Simulation summary

According to HSE06 hybrid DFT, tetragonal MgPt8 in I4/mmm, no. 139 (remark: doubtful: it includes the strain energy of another functional's geometry) has an E_form of -0.34 eV/atom.
According to PBEsol+D3, a two-dimensional structure of rhombohedral SbSe3Si in R-3, no. 148 (2 ML) has a harmonic average of the effective mass of holes over crystal directions of 0.743 m_0.
According to DFT-LDA, rhombohedral Ag2Br6Mo in R-3, no. 148 has a magnetic moment per atom of 0.22 μB/atom.
At the HSE06 hybrid DFT level, hexagonal NiSb2Y6 in P-62m, no. 189 shows an electronic density of states near the Fermi level (within about 0.4 eV) of 0.577 states/eV per atom, a DOS spin polarization near EF of 5.64 % and a maximum atom-resolved spin moment of 0.450 Bohr magnetons.
According to HSE06 hybrid DFT, a (10-10) film of CaAg2In (about 8 Å thick (on the ordered crystal's own axes), with Cu for the outermost Ag) has a theoretical band-gap energy of 0.00 eV.
According to r²SCAN+SOC, the (100) tetragonal CdSn2Te3 surface in I4/mmm, no. 139 (film thickness 8.8 Å) (remark: doubtful: it includes the strain energy of another functional's geometry) has an E_surf of 0.17 J m-2.
At the GGA-PBEsol level, monoclinic O10Sn2TiZn2Zr in Cm, no. 8 shows a harmonic average of the effective mass of holes over crystal directions of 2.454 m_0, a Voigt–Reuss–Hill shear modulus of 52.11 GPa, a Hill Young's modulus EH of 140.6 GPa, a highest Gamma-point phonon wavenumber of the calculated cell of 719.6 cm⁻¹, a ΔE_mix vs. Cm Zn2ZrTi3O10 and Cm Zn2ZrSn3O10 of 18.39 meV per atom and a ν_VRH of 0.349.
According to DFT-LDA, a neutral Sr self-interstitial in tetragonal Bi2SbSr4 in I-42d, no. 122 (28-atom supercell, referenced to the pure elements) (remark: doubtful: it includes the strain energy of another functional's geometry) has a ΔEf of -0.27 eV.
At the GGA-PBEsol level, the (100) tetragonal CrMoNb6 surface in I4/mmm, no. 139 (film thickness 11.3 Å) shows a mean distance to the closest neighbouring atom of 2.678 Å, a slab thickness between the outermost nuclei of 9.017 Å and a closest atom–atom distance of 2.554 Å.
At the BEEF-vdW level, Ti substituting for As (3-fold site) in As2Se3 in C2/m (1 in 12) shows a substitution energy of -1.94 eV.
At the DD-RSH-CAM level, Pd on the Ti site in karrooite (MgO5Ti2) (1 of 12 replaced) shows a theoretical largest Eg near the Fermi energy of 5.027 eV and a theoretical ε(lowest unoccupied) − ε(highest occupied) of 5.027 eV. When undoped MgO5Ti2 (pseudobrookite, Cmcm) is measured, the band gap is 3.4 eV.
At the DFT-LDA level, the (010) surface of Cd2ZnSe3 in Imm2 (6.3 Å film) shows an ionization potential of 5.61 eV.
According to GGA-PBEsol, trigonal Co2MoRh in P3m1, no. 156 has a volume per atom of 12.5 Å^3/atom.
At the HISS+SOC level, the (0001) trigonal In6PtSr2 surface in P-3m1, no. 164 (film thickness 12.6 Å) shows a WF of 4.22 eV.
At the DFT-LDA level, the (11-20) surface of Rh3Co4 in R-3m (6.5 Å film) shows a WF of 4.46 eV.
At the r2SCAN meta-GGA level, the (010) surface of WMoGeSi3 in Cmcm (11.9 Å film) shows a mean distance to the closest neighbouring atom of 2.557 Å, a slab thickness between the outermost nuclei of 10.99 Å and a closest atom–atom distance of 2.431 Å.
According to HSE06 hybrid DFT, a neutral In self-interstitial in rhombohedral Al2As7GaIn4 in R3m, no. 160 (42-atom supercell, referenced to the pure elements) (remark: doubtful: it includes the strain energy of another functional's geometry) has a ΔEf of 2.89 eV.
According to optPBE-vdW, Hf on the Ti site in cubic CoMnPtTi in F-43m, no. 216 (1 of 8 replaced) (remark: doubtful: it includes the strain energy of another functional's geometry) has a substitution energy of -0.07 eV.
According to r²SCAN+rVV10, tetragonal Ni4Pd4Rh in I4/mmm, no. 139 has an electronic density of states near the Fermi level (within about 0.2 eV) of 0.984 states/eV per atom, a DOS spin polarization near EF of -74.20 % and a maximum atom-resolved spin moment of 1.104 Bohr magnetons.
According to r2SCAN meta-GGA, Sr3SeTe2 in Immm has a harmonic average of the effective mass of holes over crystal directions of 0.420 m_0.
According to GGA-PBEsol, monoclinic Co3Mo4NiRh8 in Cm, no. 8 has a volume per atom of 13.0 Å^3/atom.
At the optB88-vdW level, the (101) tetragonal Mo6W surface in I4/mmm, no. 139 (film thickness 9.3 Å) shows a WF of 3.36 eV.
At the HSE06 hybrid DFT level, Ta on the Ca site (site 2 of 2) in two-layer pseudowollastonite (CaO3Si) (1 of 6 replaced) shows a lattice parameter a of 11.76 Å, a lattice parameter b of 6.714 Å, a c lattice constant of 10.67 Å, an average distance from the impurity site to the 8 nearest atoms of 2.492 Å and a lattice volume change on a per-atom basis of -1.149 %.
At the optB88-vdW level, tetragonal MgSc2Zr in P4/mmm, no. 123 shows an electronic density of states near the Fermi level (within about 0.4 eV) of 1.143 states/eV per atom.
According to r2SCAN meta-GGA, the (010) orthorhombic Co4Ni surface in Immm, no. 71 (film thickness 7.0 Å) has a magnetic moment per atom of 1.64 μB/atom.
According to GGA-PBEsol, a neutral Cd vacancy (site 3 of 4) in orthorhombic Cd4Se2Te3Zn in Imm2, no. 44 (30-atom supercell, referenced to the pure elements) has a ΔEf of 2.40 eV.
At the PBEsol+D3(BJ) level, orthorhombic KNa2P in Pmmn, no. 59 (remark: doubtful: the gap is so narrow that the bands may be inverted) shows a conduction-band effective mass of 0.08 m_0.
According to r2SCAN meta-GGA, triclinic MoV6 in P-1, no. 2 has an electronic density of states near the Fermi level (within about 0.4 eV) of 1.353 states/eV per atom.
According to BEEF-vdW, monoclinic Al4NiSc in P2_1/m, no. 11 has an electronic density of states near the Fermi level (within about 0.4 eV) of 0.332 states/eV per atom.
According to WC, the (100) tetragonal CdHg2S3 surface in I-4m2, no. 119 (film thickness 8.3 Å) has an ionization potential of 5.68 eV.
At the rev-vdW-DF2 level, Cu on the Ni site in hexagonal Al9BaNi2 in P6/mmm, no. 191 (1 of 4 replaced) (remark: doubtful: it includes the strain energy of another functional's geometry) shows a substitution energy of 1.58 eV.
At the rVV10 level, a two-dimensional structure of monoclinic S3Se5Sn3V in Pm, no. 6 (2 ML) shows an electronic density of states near the Fermi level (within about 0.2 eV) of 0.288 states/eV per atom, a DOS spin polarization near EF of 56.22 % and a maximum atom-resolved spin moment of 0.881 Bohr magnetons.